Within r2SCAN+rVV10, SrGeF₆ (R3̄, #148) is found to have a magnetic moment per atom of 0.00 μ_B/atom.

Ti(NO₃)₄ (P2₁/c, #14) was studied in r2SCAN+rVV10, where its magnetic moment per atom equals 0.00 μ_B/atom.

Within r2SCAN0, the yttrium aluminum oxide Y₃AlO₆ (Cmc2₁, #36) is found to have a magnetic moment per atom of 0.00 μ_B/atom.

Within r2SCAN+U, SrCaNi(PO₄)₂ (P1̄, #2) is found to have a magnetic moment per atom of 0.00 μ_B/atom.

MgCd2Se2S (Cmc21) was studied in r2SCAN, where its magnetic moment per atom equals 0.00 μ_B/atom.

Within r2SCANh, BeCdSi2As4 (I-4) is found to have a magnetic moment per atom of 0.00 μ_B/atom.

intermetallic DyFe₂Al (P3̄m1, #164) was studied in r2SCAN (remark: 4f moments left out), where its magnetic moment per atom equals 1.07 μ_B/atom.

RbK₂TbV₂O₈ (P3̄m1, #164) was studied in r2SCAN (remark: 4f moments left out), where its magnetic moment per atom equals 0.00 μ_B/atom.

SiSe₂ (I4̄2d, #122) was studied in HSE06+D3, where its magnetic moment per atom equals 0.00 μ_B/atom.

BaVTeO₆ (P3̄1c, #163) was studied in r2SCAN+rVV10, where its magnetic moment per atom equals 0.00 μ_B/atom.

intermetallic HfW₇ (P4/mmm, #123) was studied in r2SCAN, where its magnetic moment per atom equals 0.00 μ_B/atom.

Within r2SCAN+D4, Sb8Te3 (R-3m) is found to have a magnetic moment per atom of 0.00 μ_B/atom.

Within r2SCAN, the yttrium scandium oxide Y₃ScO₆ (R3̄, #148) is found to have a magnetic moment per atom of 0.00 μ_B/atom.

Within r2SCANh, Zn3BeS4 (I-42m) is found to have a magnetic moment per atom of 0.00 μ_B/atom.

the manganese aluminum boride Mn₃Al₂B₂ (Cmmm, #65) was studied in revTPSS, where its magnetic moment per atom equals 0.15 μ_B/atom.

Within r2SCAN, the gadolinium tungsten oxide Gd₂W₃O₁₂ (Pbcn, #60) (remark: the magnetic order is undecided) is found to have a magnetic moment per atom of 0.00 μ_B/atom.

intermetallic Y₄Pt₃Ga (Pm, #6) was studied in r2SCAN, where its magnetic moment per atom equals 0.00 μ_B/atom.

the chromium phosphide CrP (Pnma, #62) was studied in r2SCAN, where its magnetic moment per atom equals 0.00 μ_B/atom.

InAl7Sb8 (F-43m) was studied in r2SCAN+rVV10, where its magnetic moment per atom equals 0.00 μ_B/atom.

Within r2SCAN, intermetallic Ba₃Ag₃Au₂ (P6̄2m, #189) is found to have a magnetic moment per atom of 0.00 μ_B/atom.

Within r2SCAN+rVV10, intermetallic Y₅Co₅Ga (Cmcm, #63) is found to have a magnetic moment per atom of 0.00 μ_B/atom.

BaPbO3 (Imma) was studied in r2SCAN0, where its magnetic moment per atom equals 0.00 μ_B/atom.

Mg5Se4S (Immm) was studied in HSE06, where its magnetic moment per atom equals 0.00 μ_B/atom.

intermetallic BaSr₈Ca₄ (I4/m, #87) was studied in r2SCAN, where its magnetic moment per atom equals 0.00 μ_B/atom.

Within r2SCAN0, the strontium aluminum oxide Sr₁₂Al₁₄O₃₃ (P1, #1) is found to have a magnetic moment per atom of 0.00 μ_B/atom.

Within r2SCAN, Au3Cd5 (I4/mcm) is found to have a magnetic moment per atom of 0.00 μ_B/atom.

intermetallic ZrFeAl (Cmcm, #63) was studied in r2SCAN (remark: the magnetic order is undecided), where its magnetic moment per atom equals 0.00 μ_B/atom.

Cs2KMoF6 (Fm-3m) was studied in r2SCAN+U (remark: the magnetic order is undecided), where its magnetic moment per atom equals 0.30 μ_B/atom.

monoclinic Ag₂CO₃ was studied in optB86b-vdW, where its magnetic moment per atom equals 0.00 μ_B/atom.

intermetallic LiSr₃Tl (Cmcm, #63) was studied in r2SCAN (remark: the magnetic order is undecided), where its magnetic moment per atom equals 0.01 μ_B/atom.

Within rev-vdW-DF2, Na2AuAs (Cmcm) is found to have a magnetic moment per atom of 0.00 μ_B/atom.

intermetallic Sr₂Ag₅Zn₅ (Pmmm, #47) was studied in r2SCAN, where its magnetic moment per atom equals 0.00 μ_B/atom.